First-principles data

* Mg8CuAu2 in Immm: r²SCAN Mg–Au nearest-neighbor distance 2.79 angstrom, Mg–Cu nearest-neighbor distance 2.85 angstrom
* beta-KBiP₂Se₆: r²SCAN+rVV10 P–Se nearest-neighbor distance 2.13 angstrom, Bi–Se nearest-neighbor distance 2.87 angstrom, K–Se nearest-neighbor distance 3.30 angstrom
* Sc<sub>3</sub>Co<sub>2</sub>Si<sub>4</sub> (scandium cobalt silicide) in C2/m: r²SCAN Co–Si nearest-neighbor distance 2.22 angstrom, Sc–Co nearest-neighbor distance 2.70 angstrom, Sc–Si nearest-neighbor distance 2.74 angstrom
* AgGaAl2 in P4/mmm: r²SCAN Ag–Al nearest-neighbor distance 2.83 angstrom, minimum Ga–Ga interatomic distance 2.88 angstrom
* Tl2Ca2US6 in C2/m: r²SCAN+rVV10 U–S nearest-neighbor distance 2.56 angstrom, Ca–S nearest-neighbor distance 2.81 angstrom, Tl–S nearest-neighbor distance 3.12 angstrom
* Zr12In3Bi in Pmmm: r²SCAN minimum Zr–Zr interatomic distance 2.77 angstrom, Zr–In nearest-neighbor distance 3.14 angstrom, Zr–Bi nearest-neighbor distance 3.17 angstrom
* Ti<sub>5</sub>Sn<sub>3</sub>S (titanium tin sulfide) in P6<sub>3</sub>/mcm: r²SCAN Ti–S nearest-neighbor distance 2.45 angstrom, Ti–Sn nearest-neighbor distance 2.83 angstrom, minimum Ti–Ti interatomic distance 2.83 angstrom
* NaYbFeO<sub>3</sub> (sodium ytterbium iron oxide) in C2/m: r²SCAN+U Fe–O nearest-neighbor distance 2.02 angstrom, Yb–O nearest-neighbor distance 2.22 angstrom, Na–O nearest-neighbor distance 2.37 angstrom
* CsK3Bi2O5 in Cm: r²SCAN Bi–O nearest-neighbor distance 2.02 angstrom, K–O nearest-neighbor distance 2.62 angstrom, Cs–O nearest-neighbor distance 3.00 angstrom
* Ag-Zn-Al compound AgZnAl<sub>2</sub> in R-3m: r²SCAN Zn–Al nearest-neighbor distance 2.70 angstrom, Ag–Al nearest-neighbor distance 2.77 angstrom
* CsIrZnH<sub>6</sub> (cesium iridium zinc hydride) in P312: r²SCAN Ir–H nearest-neighbor distance 1.66 angstrom, Zn–H nearest-neighbor distance 1.96 angstrom, Cs–H nearest-neighbor distance 2.81 angstrom
* Ta3WMo8 in P1: r²SCAN minimum Mo–Mo interatomic distance 2.72 angstrom, W–Mo nearest-neighbor distance 2.72 angstrom, Ta–Mo nearest-neighbor distance 2.73 angstrom
* Rb2LaUTe4 in P2/m: r²SCAN+rVV10 U–Te nearest-neighbor distance 3.20 angstrom, La–Te nearest-neighbor distance 3.24 angstrom, Rb–Te nearest-neighbor distance 3.63 angstrom
* RbBa<sub>2</sub>CrCl<sub>8</sub> (rubidium barium chromium chloride) in P-1: r²SCAN+U+rVV10 Cr–Cl nearest-neighbor distance 2.34 angstrom, Ba–Cl nearest-neighbor distance 2.96 angstrom, Rb–Cl nearest-neighbor distance 3.23 angstrom
* Sr-Ag compound SrAg in Pnma: r²SCAN minimum Ag–Ag interatomic distance 2.89 angstrom, Sr–Ag nearest-neighbor distance 3.33 angstrom
* SrScIn2 in P4/mmm: r²SCAN Sc–In nearest-neighbor distance 3.34 angstrom, Sr–In nearest-neighbor distance 3.34 angstrom
* TlCuZrF7 in Cmcm: r²SCAN+U Cu–F nearest-neighbor distance 1.95 angstrom, Zr–F nearest-neighbor distance 2.03 angstrom, Tl–F nearest-neighbor distance 2.82 angstrom
* CrCoP<sub>2</sub> (chromium cobalt phosphide) in P2<sub>1</sub>/m: r²SCAN Co–P nearest-neighbor distance 2.26 angstrom, Cr–P nearest-neighbor distance 2.39 angstrom
* Nb-Rh-Pt compound Nb<sub>14</sub>RhPt in Cmmm: r²SCAN Nb–Rh nearest-neighbor distance 2.76 angstrom, minimum Nb–Nb interatomic distance 2.77 angstrom, Nb–Pt nearest-neighbor distance 2.79 angstrom
* Sc-Co-Ag compound Sc<sub>3</sub>CoAg in Fmmm: r²SCAN Sc–Co nearest-neighbor distance 2.58 angstrom, minimum Ag–Ag interatomic distance 2.60 angstrom
* Mg-Al-Sn compound Mg<sub>5</sub>AlSn<sub>4</sub> in P4/mmm: r²SCAN Mg–Al nearest-neighbor distance 3.00 angstrom, Mg–Sn nearest-neighbor distance 3.16 angstrom
* Na2CaPuO4 in P2/m: r²SCAN Pu–O nearest-neighbor distance 2.17 angstrom, Ca–O nearest-neighbor distance 2.35 angstrom, Na–O nearest-neighbor distance 2.42 angstrom
* Ba4AmO5 in I4: r²SCAN Am–O nearest-neighbor distance 2.25 angstrom, Ba–O nearest-neighbor distance 2.70 angstrom
* GdSb<sub>5</sub>O<sub>12</sub> in R-3m: r²SCAN Sb–O nearest-neighbor distance 1.97 angstrom, Gd–O nearest-neighbor distance 2.63 angstrom